Calculated properties

According to MACE-MPA-0 (machine-learned potential), FeRu (P4/mmm) has a lowest ω_opt(Γ) (< 0 if imaginary) of 148.1 cm^-1.

At the DFT (PBEsol) level, a L10 CoPt(110) slab (thickness t = 7.5 Å) shows a magnetization M of 1.15 μ_B/atom.

According to rSCAN, a film, in (0001) orientation, of rhodium(III) sulfide (Rh2S3) (approximately 8 Å thick, with Ir on the outermost Rh sites) has a conduction band minimum below the vacuum level of 5.22 eV.

At the DFT (r2SCAN) level, AgMg2 (P63/mmc, no. 194) shows a ρ_calc of 4.259 g/cm3, an average nearest-neighbour interatomic distance of 2.857 angstrom, an a-axis lattice constant of 5.666 angstrom, a lattice constant c of 8.778 angstrom and a mean Mg–neighbor distance (6 nearest neighbors) of 2.804 angstrom.